DFT results

crystal  case  theory  remark  result
a-SiO2/a-InGaZnO4 stack (model 2)  O atom (bonded to 1 Ga at 1.97 Å, 2 Zn at 1.99 to 2.04 Å and 1 In at 2.36 Å; 2.9 Å from the defect's centre; 3.3 Å into the amorphous InGaZnO4 from the interface) at Cu on Ga's site with added H (charge -1; 3.7 Å into the amorphous InGaZnO4 from the interface) in a stack  HSE06 ΔSCF  atoms' shifts narrowly missed their lab check; one small model of the interface; includes a wider rearrangement of the stack; a lower structure may be missing  O 1s XPS peak shift toward higher binding energy from the average position inside the amorphous InGaZnO4 before the defect is introduced -0.13 eV
In-Ga-O in the amorphous phase (In:Ga at. ratio 1:1)  O atom (neighbours Ga at 1.84 Å (which has 4 O), In at 2.09 Å (4 O), In at 2.15 Å (6 O); 3.58 Å from the defect) at an O vacancy holding one H (charge -1; as H on metal; the missing O was bonded to 4 In; nearest metals In at 2.0 Å, In at 2.1 Å, In at 2.3 Å, In at 2.4 Å and In at 3.8 Å)  HSE06 ΔSCF on r2SCAN geometries  not checked against measurements; a learned potential made the glass; it may ionize in a larger cell; metals trap two of the electrons, and in HSE06 such forms are almost never as stable as charge +1; without the cell's charged background, about 0.2 eV higher per unit of positive charge  O 1s XPS binding energy shift vs. the mean over O atoms in the defect-free film 0.05 eV
amorphous In-Zn oxide (In:Zn = 2:1)  O atom (of a hydroxyl; neighbours In at 2.20 Å (which has 5 O), In at 2.32 Å (6 O), In at 2.41 Å (6 O); H at 1.027 Å; 1.03 Å from the defect) at an O vacancy holding two H (charge +2; as one H on metal and a hydroxyl; the missing O was bonded to 2 In and 2 Zn; nearest metals Zn at 2.2 Å, In at 2.2 Å, Zn at 2.3 Å, In at 2.6 Å and In at 2.9 Å)  HSE06 ΔSCF on r2SCAN geometries  a learned potential made the glass; includes a lasting rearrangement of the glass; without the cell's charged background, about 0.2 eV higher per unit of positive charge  O 1s XPS binding energy shift vs. the mean over O atoms in the defect-free film 1.16 eV
(110) surface of molybdenum with a 2×1 superstructure of oxygen in threefold hollows at half-monolayer coverage  O atom (bonded to S, and to Mo of the surface) of intact adsorbed MeSO3H, coverage 0.89 × 10¹⁴ cm⁻²  r2SCAN ΔSCF on r2SCAN+rVV10 geometries  not checked against measurements; at best metastable, as a reacted form is lower  core-level O 1s binding-energy shift (relative to O bonded to S in gaseous MeSO3H, 1.43 Å from its heavy neighbour, after adding the adsorbate-free surface's work function) -1.13 eV; initial-state part of the O 1s shift (relative to O bonded to S in gaseous MeSO3H, 1.43 Å from its heavy neighbour, after adding the adsorbate-free surface's work function) 1.46 eV; final-state (screening) part of the O 1s shift (relative to O bonded to S in gaseous MeSO3H, 1.43 Å from its heavy neighbour, after adding the adsorbate-free surface's work function) -2.59 eV